{"compound": "gaseous Co(CH3N(CH3)NH)Cl", "method": "PW6B95-D3(BJ)//ωB97X-D3(BJ)", "energy of the doublet relative to the quartet [kJ/mol]": 27.5}
{"compound": "gaseous Co(Me-amd)2", "system": "Me-amd: N,N'-dimethylacetamidinate", "method": "PBE0-D3(BJ)//ωB97X-D3(BJ)", "energy of the doublet relative to the quartet [kJ/mol]": 30.6}
{"compound": "gaseous Co(CH3N(CH3)NH)(acac)", "system": "acac: acetylacetonate", "method": "PW6B95-D3(BJ)//ωB97X-D3(BJ)", "remark": "a ground state's spin is unsure", "energy of the doublet relative to the quartet [kJ/mol]": -1.5}
{"compound": "gaseous Rh(OH)2F4", "method": "ωB97M-V//ωB97X-D3(BJ)", "remark": "the doublet is spin-contaminated, so the true gap may be twice this", "energy of the doublet relative to the quartet [kJ/mol]": 6.3}